First-principles data

Task: estimate the r2SCAN+rVV10 result for zirconium(IV) chloride (Pca2$_1$, #29).
Answer: ρ$_{calc}$ 2.85 g/cc, formation energy with respect to competing phases -430 meV/atom and cohesive energy E$_c$ 4.41 eV atom⁻¹
Experiment gives ZrCl4 (P2/c) a cohesive energy of 4.28 eV per atom (heats of formation). Experiment gives ZrCl4 (phase not stated) a density of 2.8 g/cm³ (monoclinic).

Q: What does DFT (PBE) give for Nb8C4Te7 (P3m1)?
A: The ρ$_{calc}$ is 6.67 g/cc, the formation energy with respect to competing phases is 45 meV/atom, the cohesive energy E$_c$ is 5.98 eV atom⁻¹ and the N(E$_F$) is 0.26 per eV per atom.

Q: What does r2SCAN+U give for Li$_5$MnO$_6$ (P-3, #147)?
A: The ρ$_{calc}$ is 2.94 g/cc and the formation energy with respect to competing phases is 214 meV/atom.

Q: What does r2SCAN+U give for Fe$_2$O(AsO$_4$) (P2$_1$/c, #14)?
A: The ρ$_{calc}$ is 4.16 g/cc and the formation energy with respect to competing phases is 34 meV/atom.

Task: estimate the DFT (r2SCAN) result for TcPt (P-6m2, #187).
Answer: ρ$_{calc}$ 16.65 g/cc, cohesive energy E$_c$ 6.04 eV atom⁻¹ and N(E$_F$) 0.99 per eV per atom

Q: What does DFT (PBE) give for SrPdZn (Pnma, #62)?
A: The ρ$_{calc}$ is 6.28 g/cc, the formation energy with respect to competing phases is -53 meV/atom, the cohesive energy E$_c$ is 2.71 eV atom⁻¹ and the N(E$_F$) is 0.39 per eV per atom.

Q: What does DFT (r2SCAN) give for MnNiAs (P4/nmm, #129)?
A: The ρ$_{calc}$ is 7.48 g/cc, the cohesive energy E$_c$ is 3.99 eV atom⁻¹ and the N(E$_F$) is 0.507 per eV per atom.

Task: estimate the DFT (r2SCAN) result for LiCaIr4B4 (F222).
Answer: ρ$_{calc}$ 10.02 g/cc, formation energy with respect to competing phases 1 meV/atom, cohesive energy E$_c$ 6.30 eV atom⁻¹ and N(E$_F$) 0.16 per eV per atom

Q: What does r2SCAN+D4 give for (PCl4)(Cl2)(BrCl2) (P1)?
A: The ρ$_{calc}$ is 2.06 g/cc and the formation energy with respect to competing phases is 9 meV/atom.

Q: What does DFT (r2SCAN) give for AgPbSbS$_3$ (P2$_1$/c, #14)?
A: The ρ$_{calc}$ is 5.97 g/cc, the formation energy with respect to competing phases is 6 meV/atom and the cohesive energy E$_c$ is 3.24 eV atom⁻¹.
When it is measured, the density is 6.2 g/cm³ (freieslebenite, monoclinic).

Task: estimate the rev-vdW-DF2 result for lutetium tritelluride (Cmcm, #63).
Answer: ρ$_{calc}$ 7.94 g/cc, formation energy with respect to competing phases 9 meV/atom and N(E$_F$) 0.26 per eV per atom

Q: What does DFT (r2SCAN) give for K$_5$Ba$_2$MnSi$_2$ (Amm2, #38)?
A: The ρ$_{calc}$ is 1.87 g/cc, the formation energy with respect to competing phases is 27 meV/atom, the cohesive energy E$_c$ is 2.29 eV atom⁻¹ and the N(E$_F$) is 0.48 per eV per atom.

Task: estimate the r2SCAN+U result for CaMn$_2$PdO$_6$ (Cmmm, #65).
Answer: ρ$_{calc}$ 5.47 g/cc

Task: estimate the r2SCAN+rVV10 result for AuZn2GaPo4 (I-4).
Answer: ρ$_{calc}$ 8.00 g/cc, cohesive energy E$_c$ 2.63 eV atom⁻¹ and N(E$_F$) 0.007 per eV per atom

Task: estimate the r2SCAN+rVV10 result for ZnCo$_2$Mn$_2$S$_5$ (P3m1, #156).
Answer: ρ$_{calc}$ 3.89 g/cc, formation energy with respect to competing phases 30 meV/atom and cohesive energy E$_c$ 4.20 eV atom⁻¹

Q: What does r2SCAN+U give for Ni$_2$FeOsO$_6$ (R3, #146)?
A: The ρ$_{calc}$ is 7.44 g/cc and the formation energy with respect to competing phases is 34 meV/atom.